1. Mg on a β-Ga2O3(100) substrate: r2SCAN with HSE06 band edges (remark: this method failed its lab check) Schottky barrier to the conduction band -0.04 eV, Schottky barrier to the valence band 4.23 eV
2. BaCO3(100) (Pnma) contacted by WN(0001) (P-6m2): r2SCAN+rVV10 with HSE06 band edges (remark: this method failed a lab check: a barrier's change between two metals on one substrate) Schottky barrier to the conduction band 2.57 eV, Schottky barrier to the valence band 3.70 eV